Calculated properties

According to DFT-LDA, Sc4InN5 in C2/m has an effective mass of electrons of 0.41 m0.
At the DFT (PBE) level, HfTiSn₂O₈ in Imm2 shows an effective mass of electrons of 0.66 m0.
At the DFT (PBEsol) level, HgZn3TeSe3 in Cm shows an effective mass of electrons of 0.05 m0.
According to DFT (PBEsol), In₃Ga₂AlN₆ in Cm has an effective mass of electrons of 0.11 m0.